- rutile TiO2 with 1 Er for Ti and 1 interstitial H in 8 formula units, lowest arrangement found, stress-free, space group P1: r2SCAN+rVV10 (remark: not checked against measurements) average bond length dav of Ti 1.938 Å, shortest Ti bond length 1.843 Å, Ti effective coordination number 5.4, greatest distance of any Ti atom from its ideal site 0.25 Å, average bond length dav of Er 2.185 Å, shortest Er bond length 2.154 Å
- bond scission in Ti(CH₃)Cl₂* giving TiCl₂* and CH₃* on C49-TiSi₂(021) terminated by Si atoms (lattice constants a < c < b): optB88-vdW//rev-vdW-DF2 (remark: the same calculation in rev-vdW-DF2 missed its lab check; the surface itself rearranges) barrier height from the adsorbed reactant to the transition state 0.23 eV
- gaseous Sb(iPr)Cl2, name: dichloro(isopropyl)antimony: ωB97X-D3(BJ) zero-point vibrational energy (ZPVE) 2.628 eV
- reaction IrCl(CO)3(g) + 3/2 HCHO(g) → Ir(s) + 9/2 CO(g) + H2(g) + HCl(g): ωB97M-V with measured sublimation enthalpies (remark: this method missed its lab check) ΔH(298 K) of reaction 1.08 eV
- oxygen vacancy near the a-ZrO₂/a-Al₂O₃ interface, 1.8 Å into the amorphous ZrO2 from interface 1, total charge +1, reaction: H in the O vacancy → the vacancy + H on a nearby anion: r2SCAN (remark: one path at one site in one model; an end point may not be fully relaxed; the products have a lower arrangement; not checked against measurements) activation energy of the reverse reaction 0.22 eV, reaction energy, ΔE 2.91 eV
- IGZO [No. 10], tantalum on the gallium site, net charge +2, row-wise ordering of Ga and Zn atoms: r2SCAN (remark: such values missed their lab check, which had only other elements) Ga 2p binding energy shift relative to defect-free bulk in the initial-state approximation (single atom 3.3 Å from the defect centre) 0.96 eV, initial-state Zn 2p core-level binding-energy shift relative to the perfect crystal, averaged over 2 atoms 3.3 Å from the defect center 0.96 eV, initial-state Ga 2p core-level binding-energy shift relative to the perfect crystal, averaged over 2 atoms 3.4 Å from the defect center 0.78 eV, initial-state Zn 2p core-level binding-energy shift relative to the perfect crystal, averaged over 4 atoms 3.4 Å from the defect center 0.81 eV, In 3d binding energy shift relative to defect-free bulk in the initial-state approximation (single atom 3.7 Å from the defect centre) 0.65 eV
- a-HfO₂ with a surface OH coverage of 6.7 per nm², reaction O-[C3H9Si]* + Hf(MeCp)2Me2 → O-Hf(MeCp)2Me* + [C3H9Si]Me (Hf(MeCp)2Me2 = dimethylbis(methylcyclopentadienyl)hafnium) at a full inhibitor layer of (dimethylamino)trimethylsilane (bound by SiMe3(NMe2) + H* → SiC3H9* + C2H7N; 2.5 per nm²), less one molecule per cell,, in-plane cell area 1.19 nm², pressure of the gas 10 Pa: transition-state theory on HSE06-D3(BJ)//r2SCAN+rVV10 (remark: not checked against measurements; a higher saddle may lie on the way; an unconfirmed saddle; one patch of a glass that a learned potential made; with estimated vibrations) base-10 logarithm of the per-site net rate in s⁻¹ at 150 °C, assuming no competing reactions -30.7, base-10 logarithm of the per-site net rate in s⁻¹ at 250 °C, assuming no competing reactions -25.2, base-10 logarithm of the per-site net rate in s⁻¹ at 350 °C, assuming no competing reactions -21.6
- single I-for-Si substitution 3.3 Å under the mixed Ni–Si termination of NiSi(010), cell edges b₀ < a₀ < c₀: rev-vdW-DF2 height h of I above the top atoms of the bare surface -3.17 Å, displacement Δr of I from its nominal lattice site 0.18 Å, shortest d(I–Ni) 2.42 Å, shortest d(I–Si) 2.94 Å, AIM atomic charge q_I 0.05 e, greatest distance moved by a host atom 0.37 Å